Formula & Space group & Functional & States at the Fermi level [per eV per atom] \\
\hline
rhombohedral Ir1 Zn16 Zr2 & R3m, rhombohedral & DFT (r2SCAN) & 0.25 \\
Ti6NbZn & P4/mmm & DFT (r2SCAN) & 1.15 \\
monoclinic As1 In1 Rh2 & P2$_1$/c, monoclinic & DFT (r2SCAN) & 0.41 \\
Sr2Pd12P7 & P-3 & DFT (r2SCAN) & 0.54 \\
Ni2RhZnC & P4/mmm & DFT (r2SCAN) & 0.71 \\
HfZrPd2 & Pmc21 & DFT (r2SCAN) & 0.73 \\
orthorhombic Ir1 Pt2 Sc5 & Pbam, orthorhombic & DFT (r2SCAN) & 0.65 \\
tetragonal P4 Ta5 & I4/m, tetragonal & DFT (r2SCAN) & 0.30 \\